| formula | space group | case | theory | result |
|---|---|---|---|---|
| tetragonal Co3IrRu | I4mm | - | DFT (r2SCAN) | average DOS within approximately ±0.2 eV of the Fermi level 1.021 states/eV per atom; spin polarisation in the vicinity of the Fermi level -41.51 %; maximum spin magnetic moment on a single atom 1.936 μ_B |
| beta-Sn(100) surface | - | 14.8 Å thick layer | DFT-PBE | average DOS within approximately ±0.2 eV of the Fermi level 0.535 states/eV per atom |